First-principles data

formula	case	theory	remark	result
bond cleavage in N2H4* to yield NH2NH* and H* on Ir(111) with an acetylacetonate adlayer of 3.1 ligands nm⁻²	1.61 nm² cell, acac: acetylacetonate	RPBE//rev-vdW-DF2	the layer rearranges into a higher form than its reference, and a lower one may exist; the layer has a lower arrangement that the search missed; the barrier may be too high, as the path starts above the reactants' lowest state; the search may have missed a lower arrangement of the layer	ETS − EIS, with the adsorbed reactant as initial state 1.06 eV
step BH3* → BH2* + H* on hfac-precovered Ru(0001) (1.3 hfac/nm²)	1.59 nm² cell, hfac: hexafluoroacetylacetonate	optB88-vdW//rev-vdW-DF2	the same calculation in rev-vdW-DF2 missed its lab check on clean surfaces' barriers	ETS − EIS, with the adsorbed reactant as initial state 0.33 eV; activation energy of the reverse reaction from the separately adsorbed products 0.19 eV
elementary step HCOOH* → CHOH* + O* on I-covered Mo(321) with 5.4 preadsorbed I atoms per nm²	1.11 nm² cell	optB88-vdW//rev-vdW-DF2	the same calculation in rev-vdW-DF2 missed its lab check on clean surfaces' barriers; the layer rearranges into a higher form than its reference, and a lower one may exist	ETS − EIS, with the adsorbed reactant as initial state 0.17 eV; activation energy of the reverse reaction from the separately adsorbed products 1.14 eV; transition-state energy relative to that on the clean surface, both referenced to the gas phase 1.04 eV
CH3CH2OH* → CH3CHOH* + H* on Cp-precovered Rh(111) (1.9 Cp/nm²)	1.57 nm² cell	RPBE//rev-vdW-DF2	the reactant is unbound in this method, so this means little	ETS − EIS, with the adsorbed reactant as initial state 0.75 eV